According to r2SCAN, Ti substituting for Sc (site 1 of 3) in Sc2S3 [R-3] (1 in 12) (remark: doubtful) has a calculated largest energy gap near the Fermi level of 0.838 eV. Experiment gives undoped Sc2S3 (Fddd) a band gap of 2.8 eV.
According to HSE06, substitutional fluorine on the oxygen site (F_O) (site 1 of 3) in GeGa2O4 [Ama2, No. 40] (site fraction 1/24) has a calculated largest energy gap near the Fermi level of 4.125 eV and a calculated E_LUMO − E_HOMO of 0.000 eV.